intermetallic Fe<sub>2</sub>Rh<sub>3</sub>Al in #65 / r2SCAN / Fe 3d projected DOS at the Fermi level (states/eV per Fe atom) 1.14 / Rh 4d projected DOS at the Fermi level (states/eV per Rh atom) 0.27 / Al 3p projected DOS at the Fermi level (states/eV per Al atom) 0.12
intermetallic ZrRh<sub>2</sub> in #62 / r2SCAN / Zr 4d projected DOS at the Fermi level (states/eV per Zr atom) 0.17 / Rh 4d projected DOS at the Fermi level (states/eV per Rh atom) 0.63
intermetallic LaAgZn<sub>2</sub> in #225 / r2SCAN / La 5d projected DOS at the Fermi level (states/eV per La atom) 0.80 / La 4f projected DOS at the Fermi level (states/eV per La atom) 0.085 / Ag 4d projected DOS at the Fermi level (states/eV per Ag atom) 0.054 / Zn 3d projected DOS at the Fermi level (states/eV per Zn atom) 0.006
Y<sub>6</sub>CuSe<sub>3</sub>S<sub>2</sub> in #12 / r2SCAN / Y 4d projected DOS at the Fermi level (states/eV per Y atom) 0.52 / Cu 3d projected DOS at the Fermi level (states/eV per Cu atom) 0.072 / Se 4p projected DOS at the Fermi level (states/eV per Se atom) 0.085 / S 3p projected DOS at the Fermi level (states/eV per S atom) 0.048
La<sub>3</sub>SbAsO in #11 / r2SCAN+rVV10 / La 5d projected DOS at the Fermi level (states/eV per La atom) 0.60 / La 4f projected DOS at the Fermi level (states/eV per La atom) 0.052 / Sb 5s projected DOS at the Fermi level (states/eV per Sb atom) 0.002 / Sb 5p projected DOS at the Fermi level (states/eV per Sb atom) 0.074 / As 4s projected DOS at the Fermi level (states/eV per As atom) 0.008 / As 4p projected DOS at the Fermi level (states/eV per As atom) 0.047
Zr<sub>2</sub>Al<sub>4</sub>C<sub>5</sub> (zirconium aluminum carbide) in #166 / r2SCAN / Zr 4d projected DOS at the Fermi level (states/eV per Zr atom) 0.18 / Al 3p projected DOS at the Fermi level (states/eV per Al atom) 0.016 / C 2p projected DOS at the Fermi level (states/eV per C atom) 0.28
V<sub>4</sub>CSe<sub>5</sub> in #12 / r2SCAN / V 3d projected DOS at the Fermi level (states/eV per V atom) 0.48 / C 2p projected DOS at the Fermi level (states/eV per C atom) 0.023 / Se 4p projected DOS at the Fermi level (states/eV per Se atom) 0.10
BaSr12Ca3 in P4/mmm / r2SCAN / Ba 5d projected DOS at the Fermi level (states/eV per Ba atom) 1.17 / Sr 4d projected DOS at the Fermi level (states/eV per Sr atom) 0.66 / Ca 3d projected DOS at the Fermi level (states/eV per Ca atom) 0.38
Sc<sub>4</sub>PdSnO (scandium palladium tin oxide) in #63 / r2SCAN / Sc 3d projected DOS at the Fermi level (states/eV per Sc atom) 0.61 / Pd 4d projected DOS at the Fermi level (states/eV per Pd atom) 0.11 / Sn 5s projected DOS at the Fermi level (states/eV per Sn atom) 0.004 / Sn 5p projected DOS at the Fermi level (states/eV per Sn atom) 0.099 / O 2p projected DOS at the Fermi level (states/eV per O atom) 0.024
intermetallic FePd<sub>8</sub>Ga<sub>2</sub> in #12 / r2SCAN / Fe 3d projected DOS at the Fermi level (states/eV per Fe atom) 0.99 / Pd 4d projected DOS at the Fermi level (states/eV per Pd atom) 0.30 / Ga 4s projected DOS at the Fermi level (states/eV per Ga atom) 0.086 / Ga 4p projected DOS at the Fermi level (states/eV per Ga atom) 0.32
Ag3ScF7 in Cm / r2SCAN / Ag 4d projected DOS at the Fermi level (states/eV per Ag atom) 1.37 / Sc 3d projected DOS at the Fermi level (states/eV per Sc atom) 0.035 / F 2p projected DOS at the Fermi level (states/eV per F atom) 0.24
Y<sub>2</sub>Pt<sub>2</sub>Si (yttrium platinum silicide) in #15 / r2SCAN / Y 4d projected DOS at the Fermi level (states/eV per Y atom) 0.74 / Pt 5d projected DOS at the Fermi level (states/eV per Pt atom) 0.16 / Si 3p projected DOS at the Fermi level (states/eV per Si atom) 0.35
DyNi2B2C (dysprosium nickel borocarbide) in I4/mmm / r2SCAN / Dy 5d projected DOS at the Fermi level (states/eV per Dy atom) 0.55 / Ni 3d projected DOS at the Fermi level (states/eV per Ni atom) 0.81 / B 2p projected DOS at the Fermi level (states/eV per B atom) 0.25 / C 2p projected DOS at the Fermi level (states/eV per C atom) 0.097
intermetallic MnIr<sub>7</sub> in #225 / r2SCAN / Mn 3d projected DOS at the Fermi level (states/eV per Mn atom) 0.50 / Ir 5d projected DOS at the Fermi level (states/eV per Ir atom) 0.71
NbPt4Zn3 in P4/mmm / r2SCAN / Nb 4d projected DOS at the Fermi level (states/eV per Nb atom) 0.82 / Pt 5d projected DOS at the Fermi level (states/eV per Pt atom) 0.19 / Zn 3d projected DOS at the Fermi level (states/eV per Zn atom) 0.008
Ta<sub>2</sub>S<sub>8</sub>I in #97 / r2SCAN+rVV10 / Ta 5d projected DOS at the Fermi level (states/eV per Ta atom) 0.19 / S 3p projected DOS at the Fermi level (states/eV per S atom) 0.034 / I 5p projected DOS at the Fermi level (states/eV per I atom) 0.10
PtAg14Au in Amm2 / r2SCAN / Pt 5d projected DOS at the Fermi level (states/eV per Pt atom) 0.34 / Ag 4d projected DOS at the Fermi level (states/eV per Ag atom) 0.044 / Au 5d projected DOS at the Fermi level (states/eV per Au atom) 0.086
Mo<sub>5</sub>SiB<sub>2</sub> in #140 / r2SCAN / Mo 4d projected DOS at the Fermi level (states/eV per Mo atom) 0.81 / Si 3p projected DOS at the Fermi level (states/eV per Si atom) 0.094 / B 2p projected DOS at the Fermi level (states/eV per B atom) 0.095
intermetallic AcAuZn in #194 / r2SCAN / Ac 6d projected DOS at the Fermi level (states/eV per Ac atom) 1.16 / Ac 5f projected DOS at the Fermi level (states/eV per Ac atom) 0.20 / Au 5d projected DOS at the Fermi level (states/eV per Au atom) 0.050 / Zn 3d projected DOS at the Fermi level (states/eV per Zn atom) 0.006
intermetallic Zr<sub>4</sub>NbRh<sub>3</sub> in #123 / r2SCAN / Zr 4d projected DOS at the Fermi level (states/eV per Zr atom) 0.65 / Nb 4d projected DOS at the Fermi level (states/eV per Nb atom) 1.29 / Rh 4d projected DOS at the Fermi level (states/eV per Rh atom) 0.45
Ti<sub>6</sub>ZnAs<sub>2</sub> (titanium zinc arsenide) in #189 / r2SCAN / Ti 3d projected DOS at the Fermi level (states/eV per Ti atom) 0.98 / Zn 3d projected DOS at the Fermi level (states/eV per Zn atom) 0.063 / As 4s projected DOS at the Fermi level (states/eV per As atom) 0.007 / As 4p projected DOS at the Fermi level (states/eV per As atom) 0.064
K2Hg7 in P-3m1 / r2SCAN / Hg 5d projected DOS at the Fermi level (states/eV per Hg atom) 0.005
intermetallic ZnGa in #12 / r2SCAN / Zn 3d projected DOS at the Fermi level (states/eV per Zn atom) 0.010 / Ga 4s projected DOS at the Fermi level (states/eV per Ga atom) 0.080 / Ga 4p projected DOS at the Fermi level (states/eV per Ga atom) 0.30
Ca3Au4In4 in Immm / r2SCAN / Ca 3d projected DOS at the Fermi level (states/eV per Ca atom) 0.39 / Au 5d projected DOS at the Fermi level (states/eV per Au atom) 0.060 / In 5s projected DOS at the Fermi level (states/eV per In atom) 0.062 / In 5p projected DOS at the Fermi level (states/eV per In atom) 0.47
intermetallic Sr<sub>2</sub>Zn<sub>3</sub>Ga in #8 / r2SCAN / Sr 4d projected DOS at the Fermi level (states/eV per Sr atom) 0.62 / Zn 3d projected DOS at the Fermi level (states/eV per Zn atom) 0.006 / Ga 4s projected DOS at the Fermi level (states/eV per Ga atom) 0.026 / Ga 4p projected DOS at the Fermi level (states/eV per Ga atom) 0.43
Pd<sub>5</sub>Si<sub>3</sub> (palladium silicide) in #15 / r2SCAN / Pd 4d projected DOS at the Fermi level (states/eV per Pd atom) 0.17 / Si 3p projected DOS at the Fermi level (states/eV per Si atom) 0.30
Y<sub>3</sub>RhSn<sub>3</sub>Ge<sub>2</sub> (yttrium rhodium tin germanide) in #189 / r2SCAN / Y 4d projected DOS at the Fermi level (states/eV per Y atom) 0.79 / Rh 4d projected DOS at the Fermi level (states/eV per Rh atom) 0.88 / Sn 5s projected DOS at the Fermi level (states/eV per Sn atom) 0.14 / Sn 5p projected DOS at the Fermi level (states/eV per Sn atom) 0.31 / Ge 4s projected DOS at the Fermi level (states/eV per Ge atom) 0.076 / Ge 4p projected DOS at the Fermi level (states/eV per Ge atom) 0.40
intermetallic YIn<sub>2</sub> in #191 / r2SCAN / Y 4d projected DOS at the Fermi level (states/eV per Y atom) 0.71 / In 5s projected DOS at the Fermi level (states/eV per In atom) 0.071 / In 5p projected DOS at the Fermi level (states/eV per In atom) 0.22
intermetallic Ca<sub>2</sub>MgPd<sub>2</sub> in #127 / r2SCAN / Ca 3d projected DOS at the Fermi level (states/eV per Ca atom) 0.36 / Pd 4d projected DOS at the Fermi level (states/eV per Pd atom) 0.12
intermetallic YMg<sub>5</sub>Pt in #63 / r2SCAN / Y 4d projected DOS at the Fermi level (states/eV per Y atom) 0.96 / Pt 5d projected DOS at the Fermi level (states/eV per Pt atom) 0.15
Mg2CuGa2 in C2/m / r2SCAN / Cu 3d projected DOS at the Fermi level (states/eV per Cu atom) 0.093 / Ga 4s projected DOS at the Fermi level (states/eV per Ga atom) 0.061 / Ga 4p projected DOS at the Fermi level (states/eV per Ga atom) 0.55
intermetallic NbPd<sub>6</sub>Pt<sub>2</sub> in #12 / r2SCAN / Nb 4d projected DOS at the Fermi level (states/eV per Nb atom) 0.54 / Pd 4d projected DOS at the Fermi level (states/eV per Pd atom) 0.61 / Pt 5d projected DOS at the Fermi level (states/eV per Pt atom) 0.70